Calculated properties

With HISS+SOC, we obtain for tetragonal HfNi5Al4 [P4/mmm] a calculated bandgap energy of 0.00 eV.